{"formula": "uncovered (0001) face of cobalt", "case": "surface Co atom (bonded to 9 Co, and to C of the adsorbate; level with the adsorbate-free surface's top heavy atom) beside intact adsorbed RuCp2, 1.19 nm⁻² coverage", "xc": "PBEsol ΔSCF on r2SCAN+rVV10 geometries", "remark": "its lab check passed, but had no case like this; partly dissociated, with a bond stretched by over 18%; its calibration, in a metal, may not carry over; at best metastable, as a reacted form is lower; about the mean of a spin-split line", "binding energy of the Co 2p3/2 photoemission line (zero at the Fermi level, calibrated using one measured line) [eV]": 778.15}